First-principles data

| formula | system | functional | E_vac − E_CBM [eV] |
|---|---|---|---|
| MoSe₂ | two-dimensional (2D) nanosheet, +1% uniaxial strain along a shortest lattice vector | SCAN | 4.03 |
| CdI₂ | two-dimensional (2D) nanosheet | PBEsol+D3(BJ) | 3.77 |